According to DFT-r2SCAN, the (101) surface of Sc2NiIn8 in P4/mmm (no spin) has a specific surface energy of 0.81 J m-2. According to DFT-HSE06, Au$_2$GeO$_3$ in P2$_1$2$_1$2$_1$, No. 19 has a volume of 16.3 Å^3/atom. At the DFT-r2SCAN level, Ba2Cd6Sn3 in P-62m shows a formation enthalpy of -0.41 eV/atom. At the DFT-HSE06 level, K$_4$Hf$_5$O$_{12}$ in P$\bar{3}$m1, No. 164 shows a computed direct gap E$_g$^dir of 4.79 eV, a mass density of 6.82 g cm⁻³ and an energy above the lowest-energy combination of other phases of -15 meV per atom. At the the Bethe-Salpeter equation (on r2SCAN's bands, from G0W0's gap) level, InNbO4 in P2/c shows a computed lowest dipole-allowed excitonic transition energy (using the G_0W_0 gap) of 4.55 eV. At the DFT-HSE06 level, FeTa2O6 in P42/mnm shows a computed direct gap E$_g$^dir of 2.54 eV and a computed band gap with SOC of 2.48 eV. According to r2SCAN+rVV10, YNi$_2$Ge$_2$ in I4/mmm, No. 139 has a bulk elastic modulus of 133 GPa. At the r2SCAN+rVV10 level, Er$_5$Bi$_2$ in Cmcm, No. 63 shows a mass density of 10.48 g cm⁻³ and a density of states at the Fermi energy of 0.84 per eV per atom.